Computed values

With r2SCAN+D3, we obtain for Al2BaSi4 in No. 36 a V/N of 21.8 A^3/atom. Calculations on CuNbS6Ta2 in No. 182 (nonmagnetic calculation) with r2SCAN+rVV10 yield a V/N of 17.6 A^3/atom. With PBE, we obtain for B2LaO6Sc in No. 163 a V/N of 12.1 A^3/atom. Calculations on KLu2SbTe2 in No. 164 with r2SCAN yield a V/N of 32.2 A^3/atom.